Formula, Space group, Case, Functional, Remark, Result
β-ZrF4(100) with one ZrF4 adunit, -, "reaction Zr* + PMe3(g) → Zr(PMe3)* at the added Zr atom (originally bonded to 6 F), 1.54 nm² cell", ωB97M-V//r2SCAN+rVV10, not checked against measurements; a state may be metastable, ΔE of ligand uptake -1.39 eV
the reaction TiCl2* + H* → TiCl* + HCl* on Si-terminated C49-TiSi2(021) (axes a < c < b), -, -, r2SCAN+rVV10//rev-vdW-DF2, "the same calculation in rev-vdW-DF2 missed its lab check; only an estimate, as no saddle converged", activation barrier with respect to the separately adsorbed reactants 1.57 eV
"Si–Si hydrolysis of SiH2(SiH3)-SiH3 (silicon cluster model, aqueous, H3PO4-assisted)", -, "3 further explicit waters, etchant at 1 mol/L, direct path with no adduct", ωB97M-V/C-PCM//B3LYP-D4, this method missed its lab check, Gibbs free energy barrier at 25 °C (largest rise from the reactants or any preceding minimum) 151.4 kJ/mol; common logarithm of the transition-state theory (TST) rate per bond per second in 1 molar etchant at 25 °C -13.7
c-BAs, -, "fluorine-for-arsenic substitution (FAs), neutral, F relaxed off the site, 1e20 defects/cm³", PBEsol (partly with r2SCAN force constants) + T-matrix and Boltzmann transport, "the same calculation in r2SCAN missed its lab check; from a small supercell, whose images affect the defect strongly", "lattice thermal conductivity at 300 K with defect scattering from the mass difference only 233 W/(m K); κ_L (300 K, defect IFC perturbation only) 91.3 W/(m K)"
AlN, "P6_3mc, No. 186", "periodically ordered alloy containing 1 Ga_Al per 8 Al lattice sites, wurtzite structure, neutral Al7GaN8 cell of symmetry P3m1, in shear on (10-10) along [-12-10], other stresses relaxed", r²SCAN, -, deformation energy (1.4% strain in shear) 0.9 meV atom⁻¹; deformation energy (3.5% strain in shear) 5.3 meV atom⁻¹; deformation energy (7% strain in shear) 21.0 meV atom⁻¹; deformation energy (10.5% strain in shear) 46.2 meV atom⁻¹; deformation energy (14% strain in shear) 79.7 meV atom⁻¹; deformation energy (17.5% strain in shear) 119.8 meV atom⁻¹
dissociation of adsorbed TaCl5 into TaCl4* and Cl* on Si-terminated TaSi2(10-12), -, -, rev-vdW-DF2, this method puts whole depositions too far uphill, "reaction energy relative to isolated adsorbed species, without coadsorbate interactions -0.42 eV"
gaseous BeF2⁻, -, "doublet, anion of: beryllium difluoride", ωB97X-D3(BJ), the ion is at best metastable, charge on the Be atom from Hirshfeld population analysis (HPA) -0.24 e; net charge on each F atom from Hirshfeld population analysis -0.38 e; Hirshfeld spin population on the Be atom 0.90; Hirshfeld spin density on each fluorine atom 0.05
α-AlF3(01-12) with one added AlF3 unit, -, "reaction Al* + 3 F* + 2 HNMe2(g) → AlF(NMe2)2(g) + 2 HF(g) at the added Al atom (originally bonded to 5 F), 1.92 nm² cell", r2SCAN+rVV10, this method missed its lab check on which materials etch, overall reaction energy per atom removed 5.52 eV
zinc-blende SiC, -, -, rev-vdW-DF2, -, "maximum phonon frequency without LO-TO splitting 872 1/cm; ZPE 0.108 eV/atom; vibrational contribution to the molar entropy at 298 K, per mole of formula units 17.4 J/(mol K)"
InAs, F-43m, "Ca on In's site at the intrinsic stacking fault on (111), charge -1", PBEsol on rescaled r2SCAN geometries (VASP), not checked against measurements; uncertain by about 0.005 eV from the potential step across the fault, "dopant segregation energy at the site closest to the fault plane, taken from the side of the polar fault with the lower dopant energy, negative values meaning segregation is favored -0.073 eV"
"benzene adsorbed on Ir(111), with a quarter layer of O in fcc hollows (2×2)", -, "coverage 0.98 per nm², intact", r2SCAN+rVV10, not checked against measurements; a bond of the surface opens, adsorption energy E_ads (negative = exothermic) -1.77 eV
cubic Ti2C, "Fd-3m, No. 227", -, rev-vdW-DF2, -, "maximum phonon frequency without LO-TO splitting 712 1/cm; ZPE 0.070 eV/atom; vibrational contribution to the molar entropy at 298 K, per mole of formula units 50.9 J/(mol K)"